crystal & space group & system & theory & remark & substitution energy E_sub [eV] \\
\hline
SrAgSi & I-4m2 & Pd substituting for Ag, 1 in 10 & PET-OMAD-S (machine-learned potential) & - & -0.88 \\
Na₂SnF₆ & P3̄1m, trigonal & chlorine dopant on a fluorine site (ClF), 1/36 substitution & PBEsol & - & 2.36 \\
GaAl₄P₄As & I4̄, tetragonal & tellurium dopant on a phosphorus site (TeP), 1/16 substitution & PBEsol & - & 1.40 \\
ε-FeSi & - & iridium dopant on an iron site (IrFe), 1/16 substitution & PBEsol & doubtful & 0.17 \\
pyrite-type SiN₂ & - & gold dopant on a silicon site (AuSi), 1/8 substitution & BLYP & doubtful: it includes the strain energy of another functional's geometry & 7.77 \\
NiAuTe₄ & P2/m, monoclinic & aluminum dopant on a gold site (AlAu), 1/4 substitution & r2SCAN & - & -0.58 \\
Hf₃Zr₄CN₆ & P1, triclinic & boron dopant on a nitrogen site (BN) (site 1 of 6), 1/12 substitution & SevenNet-l3i5 (machine-learned potential) & - & 1.94 \\
MnGaGe & P4/nmm, tetragonal & lead dopant on a gallium site (PbGa), 1/8 substitution & r2SCAN+rVV10 & doubtful: it includes the strain energy of another functional's geometry & 1.29 \\